alpha-GaN, point defect Sn<sub>Ga</sub>, charge state +1; r2SCAN; Bader charge of N (mean over 3 atoms 2.0 Å from the defect's centre): -1.60 e; Bader charge of N (one atom 2.1 Å from the defect's centre): -1.60 e; Bader charge of N (one atom 3.2 Å from the defect's centre): -1.62 e; Bader charge of Ga (mean over 10 atoms 3.2 Å from the defect's centre): 1.62 e
Hf3Cu4Si2 (P-62m), r2SCAN structure; r2SCAN + spin-orbit coupling; product ρλ of resistivity and mean free path (constant mean free path, along a): 28.2 ×10⁻¹⁶ Ω m²; product ρλ of resistivity and mean free path (constant mean free path, along c): 27.9 ×10⁻¹⁶ Ω m²; product ρλ of resistivity and mean free path (constant mean free path, from the conductivity's mean over directions): 28.1 ×10⁻¹⁶ Ω m²
gas-phase dissociative ionization e⁻ + SiMe2F → SiMe2 + F⁺ + 2 e⁻; CCSD(T)//ωB97X-D3(BJ) (remark: not checked against measurements); thermochemical threshold energy at 0 K: 22.81 eV
monoclinic (P21/c) HfO2 with Zr on 50% of the cation sites, with the dopants filling adjacent cation planes in turn, normal to the polar phase's b axis, stress-free, Hf16Zr16O64 cell; PBEsol; shortest edge of the pseudocubic cell: 5.112 Å; middle edge of the pseudocubic cell: 5.193 Å; longest edge of the pseudocubic cell: 5.283 Å
gaseous Co(CO)3(NO), name: tricarbonyl(nitrosyl)cobalt; binary-encounter-Bethe (BEB) theory on Hartree-Fock orbitals with an ωB97M-V threshold (remark: not checked against measurements; its ionization threshold is unsure; Hartree-Fock's electronic state may differ from DFT's; spin-contaminated); total electron-impact ionization cross section at 10 eV: 0.134 Å²; total electron-impact ionization cross section at 12 eV: 0.427 Å²; total electron-impact ionization cross section at 15 eV: 0.904 Å²; total electron-impact ionization cross section at 20 eV: 2.19 Å²; total electron-impact ionization cross section at 30 eV: 5.84 Å²; total electron-impact ionization cross section at 50 eV: 9.88 Å²
Al (Fm-3m), compression ∥ [110], all other σ<sub>ij</sub> = 0; r2SCAN; lowest phonon frequency (over a small supercell's wavevectors without the translations, negative if imaginary, at 10% compressive strain): 2.92 THz; lowest phonon frequency (over a small supercell's wavevectors without the translations, negative if imaginary, at 12% compressive strain): 1.65 THz
a free-standing (101) film of 5 cation layers cut from tetragonal (P42/nmc) HfO2, indexed on a 3.6 × 3.6 × 5.2 Å cell, with 1 H2O taken up on each face per 45 Å² cell; r2SCAN on r2SCAN+rVV10 geometries (remark: not checked against measurements); energy relative to the bulk monoclinic (P21/c) phase and free H2O at 0 K: 337.1 meV per cation; energy of the crystal that it was cut from relative to the bulk monoclinic (P21/c) phase: 147.5 meV per cation
gaseous Nb(SH)5⁺, doublet, rearranged, cation of: pentakis(sulfanyl)niobium; ωB97X-D3(BJ); shortest Nb-S distance: 2.302 Å
Al + Te system (two neutral atoms in free space), pair potential normalized to the Coulomb repulsion of the bare nuclei, lowest electronic state obtained; scalar-relativistic r2SCAN (remark: not checked against measurements); screening function (0.5 Å apart): 0.0656; screening function (0.6 Å apart): 0.0465; screening function (0.7 Å apart): 0.0335; screening function (0.8 Å apart): 0.0235; screening function (0.9 Å apart): 0.0164; screening function (1 Å apart): 0.0117
H-saturated Si(001)-(2×1) with in-plane strain ε<sub>xx</sub> = ε<sub>yy</sub> = −3.0%, neutral Pb atom on Si's site, calculated in a cell of 2.22 square nanometers; r2SCAN+rVV10; change in the cell's outward dipole (with Pb in the sixth atomic layer, from the slab with Pb in the ninth atomic layer): -0.01 e Å
gaseous SnMe3(NH2)⁺, doublet, cation of: amidotrimethyltin; ωB97X-D3(BJ); Sn-C distance (center to ligand): 2.109 Å; Sn-N distance: 2.248 Å; smallest C-Sn-C angle: 117 degrees; largest C-Sn-C angle: 119 degrees; smallest C-Sn-N angle: 98 degrees; largest C-Sn-N angle: 99 degrees
HCO adsorbed on Ni(111); optB88-vdW//rev-vdW-DF2 (remark: the same calculation in rev-vdW-DF2 missed its lab check); formation energy (against CH4(g), H2O(g) and H2(g)): 1.41 eV